First-principles data

| compound | space group | theory | result |
|---|---|---|---|
| C₂₀H₁₇N₃ | No. 4 | r²SCAN+rVV10 | electron effective mass along a 3.5 m0; electron effective mass me* along the b direction 8.7 m0; me* (⊥ ab) 15 m0 |
| RbNaS | No. 129 | r²SCAN+rVV10 | ΔE(VB1–VB2) 0.00 eV |
| La₃Sb₂Se | No. 70 | r²SCAN+rVV10 | atomic volume 32.5 Å^3/atom |
| Y₂CBi | No. 194 | r2SCAN | absorptive part ε2 of the interband dielectric function averaged from 800 to 2500 nm 20 |
| Y2Ni2O7 | Fd-3m | r²SCAN+U | Y 4d electron count per atom (filled states) 1.1; Y 4d-band center vs. VBM (occupied states) -2.87 eV; Ni 3d electron count per atom (filled states) 8.0; Ni 3d-band center vs. VBM (occupied states) -3.43 eV; O 2p electron count per atom (filled states) 4.9; O 2p-band center vs. VBM (occupied states) -2.36 eV |
| Mg₂B₂₅ | No. 118 | r2SCAN | average volume of magnesium atoms by Bader partitioning 4.7 Å^3; average volume of boron atoms by Bader partitioning 7.9 Å^3 |
| Sb₄As₃Se | No. 6 | r²SCAN+rVV10 | average volume of antimony atoms by Bader partitioning 25.9 Å^3; average volume of arsenic atoms by Bader partitioning 24.9 Å^3; average volume of selenium atoms by Bader partitioning 26.9 Å^3 |
| Rb4P2Se9 | C2/c | r²SCAN+rVV10 shifted to the HSE06 gap | long-wavelength index of refraction 2.24; ion-clamped dielectric constant 5.04; 589 nm refractive index 2.45; optical birefringence (λ → ∞) 0.244; birefringence at 589 nm 0.348; direct absorption edge (α = 1 μm⁻¹) 2.51 eV |
| Y6O5F8 | P21/c | r2SCAN | shortest Y–O distance 2.15 Å; shortest Y–F distance 2.23 Å |
| Mg₂IrAu | No. 123 | r2SCAN | E_form -0.51 eV atom⁻¹ |
| Pd6AuSb | P4/mmm | r2SCAN | DOS at EF 0.69 per eV per atom |
| SrCuSbOSe₂ | No. 11 | r2SCAN | band gap pressure coefficient 50.0 meV/GPa; theoretical volume deformation potential of the band gap aV -2.55 eV; theoretical rate of change of the minimum vertical gap with the natural logarithm of volume -2.68 eV; K 50.9 GPa |
| Hf₃Ru₃GeSi₂ | No. 189 | r2SCAN | Hf 5d partial density of states at the Fermi level per eV per Hf atom 0.38; Ru 4d partial density of states at the Fermi level per eV per Ru atom 0.48; Ge 4s partial density of states at the Fermi level per eV per Ge atom 0.027; Ge 4p partial density of states at the Fermi level per eV per Ge atom 0.28; Si 3p partial density of states at the Fermi level per eV per Si atom 0.13 |
| RbAg2IBr2 | P21/m | r²SCAN+rVV10 | rigidity modulus 6.2 GPa; Young's modulus of elasticity 16.2 GPa; lateral contraction ratio ν 0.31; crystallographic density Dx 5.08 g/cm3; K 13.5 GPa; universal elastic anisotropy index 0.48 |
| Y₂CuScTe₅ | No. 36 | r²SCAN+rVV10 | Y 4d electron count per atom (filled states) 1.9; Cu 3d electron count per atom (filled states) 9.8; Cu 3d-band center vs. VBM (occupied states) -2.78 eV; Sc 3d electron count per atom (filled states) 1.8; Sc 3d-band center vs. VBM (occupied states) -2.69 eV; Te 5s electron count per atom (filled states) 1.7 |
| RhTeAt | C2/m | r²SCAN+rVV10 | average volume of rhodium atoms by Bader partitioning 18.3 Å^3; average volume of tellurium atoms by Bader partitioning 31.5 Å^3; average volume of astatine atoms by Bader partitioning 37.4 Å^3 |